DFT results

the gas-phase reaction Ge(NMe2)(OiPr)3 → Ge(NMe2)(OiPr)2 + OiPr by a collision-limit estimate on PBE0-D3(BJ) (remark: not checked against measurements) => common logarithm of an upper bound on the high-pressure-limit rate constant in s⁻¹ at 200 °C -19.0, common logarithm of an upper bound on the high-pressure-limit rate constant in s⁻¹ at 300 °C -12.0, common logarithm of an upper bound on the high-pressure-limit rate constant in s⁻¹ at 400 °C -7.1
the gas-phase reaction SnFCl3 → SnFCl2 + Cl by a collision-limit estimate on CCSD(T)//PBE0-D3(BJ) (remark: not checked against measurements) => common logarithm of an upper bound on the high-pressure-limit rate constant in s⁻¹ at 200 °C -20.9, common logarithm of an upper bound on the high-pressure-limit rate constant in s⁻¹ at 300 °C -14.2, common logarithm of an upper bound on the high-pressure-limit rate constant in s⁻¹ at 400 °C -9.5
gas-phase reaction BH3(SMe2) → BH3 + Me2S by a collision-limit estimate on PBE0-D3(BJ) (remark: not checked against measurements) => common logarithm of an upper bound on the high-pressure-limit rate constant in s⁻¹ at 200 °C 3.6, common logarithm of an upper bound on the high-pressure-limit rate constant in s⁻¹ at 300 °C 6.0, common logarithm of an upper bound on the high-pressure-limit rate constant in s⁻¹ at 400 °C 7.6
the gas-phase reaction Fe(chd)(CO)3 → Fe(CO)3 + chd, chd: 1,3-cyclohexadiene by a collision-limit estimate on ωB97M(2)//PBE0-D3(BJ) (remark: not checked against measurements; far from the other functionals) => common logarithm of an upper bound on the high-pressure-limit rate constant in s⁻¹ at 200 °C -24.4, common logarithm of an upper bound on the high-pressure-limit rate constant in s⁻¹ at 300 °C -16.4, common logarithm of an upper bound on the high-pressure-limit rate constant in s⁻¹ at 400 °C -10.8
gas-phase reaction WPhCl5 → WCl5 + Ph by a collision-limit estimate on ωB97M-V//PBE0-D3(BJ) (remark: not checked against measurements; spin-orbit coupling is treated only roughly) => common logarithm of an upper bound on the high-pressure-limit rate constant in s⁻¹ at 200 °C 6.4, common logarithm of an upper bound on the high-pressure-limit rate constant in s⁻¹ at 300 °C 8.7, common logarithm of an upper bound on the high-pressure-limit rate constant in s⁻¹ at 400 °C 10.2
the gas-phase reaction [Sn(OiPr)4]2 → 2 Sn(OiPr)4 by a collision-limit estimate on r2SCAN-D4//PBE0-D3(BJ) (remark: not checked against measurements) => common logarithm of an upper bound on the high-pressure-limit rate constant in s⁻¹ at 200 °C 5.6, common logarithm of an upper bound on the high-pressure-limit rate constant in s⁻¹ at 300 °C 8.2, common logarithm of an upper bound on the high-pressure-limit rate constant in s⁻¹ at 400 °C 9.9
gas-phase reaction NbCl5(OMe2) → NbCl5 + Me2O by a collision-limit estimate on PBE0-D3(BJ) (remark: not checked against measurements) => common logarithm of an upper bound on the high-pressure-limit rate constant in s⁻¹ at 200 °C 10.7, common logarithm of an upper bound on the high-pressure-limit rate constant in s⁻¹ at 300 °C 11.9, common logarithm of an upper bound on the high-pressure-limit rate constant in s⁻¹ at 400 °C 12.7
gas-phase reaction NH3 → NH2 + H by a collision-limit estimate on CCSD(T)//PBE0-D3(BJ) (remark: not checked against measurements) => common logarithm of an upper bound on the high-pressure-limit rate constant in s⁻¹ at 200 °C -32.4, common logarithm of an upper bound on the high-pressure-limit rate constant in s⁻¹ at 300 °C -23.8, common logarithm of an upper bound on the high-pressure-limit rate constant in s⁻¹ at 400 °C -17.7
gas-phase reaction SnH3(OMe) → SnH2(OMe) + H by a collision-limit estimate on PBE0-D3(BJ) (remark: not checked against measurements) => common logarithm of an upper bound on the high-pressure-limit rate constant in s⁻¹ at 200 °C -15.8, common logarithm of an upper bound on the high-pressure-limit rate constant in s⁻¹ at 300 °C -10.0, common logarithm of an upper bound on the high-pressure-limit rate constant in s⁻¹ at 400 °C -6.0
gas-phase reaction Hf(NMe2)3(OEt) → Hf(NMe2)2(OEt) + NMe2 by a collision-limit estimate on ωB97M(2)//PBE0-D3(BJ) (remark: not checked against measurements) => common logarithm of an upper bound on the high-pressure-limit rate constant in s⁻¹ at 200 °C -24.0, common logarithm of an upper bound on the high-pressure-limit rate constant in s⁻¹ at 300 °C -16.5, common logarithm of an upper bound on the high-pressure-limit rate constant in s⁻¹ at 400 °C -11.1
the gas-phase reaction AlH2Ph → AlH2 + Ph by a collision-limit estimate on r2SCAN-D4//PBE0-D3(BJ) (remark: not checked against measurements) => common logarithm of an upper bound on the high-pressure-limit rate constant in s⁻¹ at 200 °C -21.2, common logarithm of an upper bound on the high-pressure-limit rate constant in s⁻¹ at 300 °C -14.3, common logarithm of an upper bound on the high-pressure-limit rate constant in s⁻¹ at 400 °C -9.5
gas-phase reaction AsCl2I → AsCl2 + I by a collision-limit estimate on CCSD(T)//PBE0-D3(BJ) (remark: not checked against measurements) => common logarithm of an upper bound on the high-pressure-limit rate constant in s⁻¹ at 200 °C -3.9, common logarithm of an upper bound on the high-pressure-limit rate constant in s⁻¹ at 300 °C -0.4, common logarithm of an upper bound on the high-pressure-limit rate constant in s⁻¹ at 400 °C 2.0
gas-phase reaction MoCl2 → MoCl + Cl by a collision-limit estimate on ωB97M-V//PBE0-D3(BJ) (remark: not checked against measurements) => common logarithm of an upper bound on the high-pressure-limit rate constant in s⁻¹ at 200 °C -26.7, common logarithm of an upper bound on the high-pressure-limit rate constant in s⁻¹ at 300 °C -19.3, common logarithm of an upper bound on the high-pressure-limit rate constant in s⁻¹ at 400 °C -14.1
gas-phase reaction Hf(OH)2 → Hf(OH) + OH by a collision-limit estimate on ωB97M(2)//PBE0-D3(BJ) (remark: not checked against measurements; spin-orbit coupling is treated only roughly) => common logarithm of an upper bound on the high-pressure-limit rate constant in s⁻¹ at 200 °C -44.6, common logarithm of an upper bound on the high-pressure-limit rate constant in s⁻¹ at 300 °C -33.8, common logarithm of an upper bound on the high-pressure-limit rate constant in s⁻¹ at 400 °C -26.2
gas-phase reaction Mo(O)Me4 → Mo(O)Me3 + Me by a collision-limit estimate on CCSD(T)//PBE0-D3(BJ) (remark: not checked against measurements) => common logarithm of an upper bound on the high-pressure-limit rate constant in s⁻¹ at 200 °C 3.2, common logarithm of an upper bound on the high-pressure-limit rate constant in s⁻¹ at 300 °C 6.0, common logarithm of an upper bound on the high-pressure-limit rate constant in s⁻¹ at 400 °C 8.0
gas-phase reaction CrO2H2 → CrO2H + H by a collision-limit estimate on PBE0-D3(BJ) (remark: not checked against measurements) => common logarithm of an upper bound on the high-pressure-limit rate constant in s⁻¹ at 200 °C -4.9, common logarithm of an upper bound on the high-pressure-limit rate constant in s⁻¹ at 300 °C -1.0, common logarithm of an upper bound on the high-pressure-limit rate constant in s⁻¹ at 400 °C 1.7